First-principles data

Formula & Space group & System & Theory & Remark & Formation energy [eV] \\
\hline
Y$_{3}$Ru$_{2}$Ni & P4/mmm & neutral missing ruthenium atom, relative to the pure elements, supercell of 24 atoms & GGA-PBEsol & - & 0.47 \\
ordered Ga$_{0.4}$Al$_{0.6}$N & C2/m & neutral missing aluminum atom (site 2 of 2), relative to the pure elements, supercell of 40 atoms & r²SCAN & - & 7.79 \\
AgZnGaSe$_{3}$ & Cm & neutral selenium-on-silver antisite, relative to the pure elements, supercell of 36 atoms & SevenNet-l3i5 (machine-learned potential) & - & 1.06 \\
SnSi5 & P3m1 & neutral Sn vacancy (site 1 of 2), 36-atom cell, Sn-rich & MACE-MPA-0 (machine-learned potential) & - & 1.08 \\
Ti6IrGe2 & P-62m & neutral Ge-on-Ti antisite (14-fold site), 27-atom cell, from the pure elements & MACE-MPA-0 (machine-learned potential) & doubtful: it relaxed to a cell whose proportions differ from the given one's by over 8% & 0.46 \\
ordered Hf$_{0.75}$Zr$_{0.25}$S$_{1.25}$Te$_{0.75}$ & P3m1 & neutral tellurium-on-sulfur antisite (site 1 of 5), relative to the pure elements, supercell of 48 atoms & rVV10 & - & 1.51 \\
Sr$_{2}$Au$_{3}$Sn$_{4}$Ge & P-4m2 & neutral gold interstitial, relative to the pure elements, supercell of 30 atoms & r²SCAN & - & 0.93 \\
ordered Ge$_{1.5}$Si$_{3.5}$C & P3m1 & neutral germanium-on-silicon antisite (site 1 of 7), relative to the pure elements, supercell of 36 atoms & SevenNet-0 (machine-learned potential) & - & 0.05 \\
ordered In$_{0.75}$Al$_{0.25}$Sb & C2 & neutral missing aluminum atom, relative to the pure elements, supercell of 48 atoms & PET-OMat-S (machine-learned potential) & - & 1.96 \\
Ba$_{6}$PtS$_{5}$ & C2/m & neutral barium interstitial, relative to the pure elements, supercell of 36 atoms & HSE & doubtful: it includes the strain energy of another functional's geometry & 3.35 \\
Ba2PdAg3Sb4 & P-4m2 & neutral H interstitial, 30-atom cell, from the pure elements & r²SCAN & - & 0.31 \\
Ba3Ge4 & Cmmm & neutral Ba vacancy (site 2 of 5), 28-atom cell, Ba-rich & r²SCAN & doubtful: it includes the strain energy of another functional's geometry & 2.95 \\
YSc$_{2}$AlN$_{4}$ & R-3m & neutral aluminum-on-yttrium antisite, relative to the pure elements, supercell of 32 atoms & r²SCAN & - & 1.90 \\
HfZr$_{2}$ & P6/mmm & neutral missing zirconium atom, supercell size: 36 atoms, chemical potential limit: Zr-rich & GGA-PBEsol & - & 2.02 \\
antiperovskite Co$_{3}$CuN & - & neutral missing nitrogen atom, relative to the pure elements, supercell of 35 atoms & MACE-MPA-0 (machine-learned potential) & - & 0.68 \\
Sn4Ge2STe5 & P3m1 & neutral Sn vacancy (site 1 of 4), 36-atom cell, from the pure elements & HSE & doubtful: it includes the strain energy of another functional's geometry & 0.41 \\
Ru$_{2}$CoNi$_{3}$Al$_{6}$ & P3m1 & neutral missing cobalt atom, relative to the pure elements, supercell of 48 atoms & OFR2 & doubtful: it includes the strain energy of another functional's geometry & 1.22 \\
Ti$_{2}$MnFeRh$_{2}$Al$_{2}$ & P-4m2 & neutral missing aluminum atom, relative to the pure elements, supercell of 32 atoms & GGA-PBEsol & - & 4.26 \\
Fe$_{4}$RhNi$_{3}$ & Pmma & neutral rhodium-on-nickel antisite (site 3 of 3), relative to the pure elements, supercell of 32 atoms & GGA-PBEsol & - & 0.28 \\
Mg3Cd3STe5 & P3m1 & neutral Cd vacancy (next to 3 S and 1 Te), 48-atom cell, from the pure elements & SevenNet-l3i5 (machine-learned potential) & - & 1.79 \\
Ga4NPAs2 & Amm2 & neutral Ga vacancy (next to 2 N), 32-atom cell, from the pure elements & HSE & doubtful: it includes the strain energy of another functional's geometry & 2.56 \\
Pt5Se7Te3 & P3m1 & neutral Pt vacancy (site 2 of 5), 45-atom cell, from the pure elements & BEEF-vdW & doubtful: it includes the strain energy of another functional's geometry & 1.81 \\
V$_{6}$PtGa & Pm-3 & neutral missing gallium atom, relative to the pure elements, supercell of 32 atoms & PET-OMAD-S (machine-learned potential) & - & 3.55 \\
Ba2YHfO6 & Fm-3m & neutral Y-on-Ba antisite, 40-atom cell, from the pure elements & r2SCAN+rVV10 & - & -1.09 \\
ordered Cd$_{0.25}$Hg$_{0.75}$S$_{0.5}$Te$_{0.5}$ & Amm2 & neutral missing sulfur atom, relative to the pure elements, supercell of 32 atoms & HSE & doubtful: it includes the strain energy of another functional's geometry & 1.02 \\
LiSnAs & R-3m & neutral Sn vacancy, 24-atom cell, from the pure elements & GGA-PBEsol & doubtful & 1.56 \\
YF3 & P-3c1 & neutral Li interstitial, 24-atom cell, F-rich & DFT-LDA & - & 2.29 \\
Hf2ZrCr2N5 & R-3m & neutral N interstitial, 40-atom cell, from the pure elements & r2SCAN+rVV10 & doubtful: it includes the strain energy of another functional's geometry & 1.23 \\
ScCuSnS$_{3}$ & Cmc2$_{1}$ & neutral missing sulfur atom (next to 1 Cu, 2 Sc and 1 Sn), relative to the pure elements, supercell of 36 atoms & HSE & doubtful: it includes the strain energy of another functional's geometry & 3.02 \\
In$_{3}$Ga$_{4}$AsSb$_{6}$ & P1 & neutral missing indium atom (site 2 of 3), relative to the pure elements, supercell of 28 atoms & PET-MAD-S 1.6 (machine-learned potential) & - & 2.64 \\
Ti$_{3}$Hf$_{2}$C$_{2}$N$_{3}$ & R-3m & neutral missing carbon atom, relative to the pure elements, supercell of 40 atoms & r2SCAN+SOC & doubtful: it includes the strain energy of another functional's geometry & 1.67 \\
SrPt$_{2}$ZnIn & I-4m2 & neutral platinum-on-indium antisite, relative to the pure elements, supercell of 25 atoms & PET-MAD-S 1.6 (machine-learned potential) & - & 0.85 \\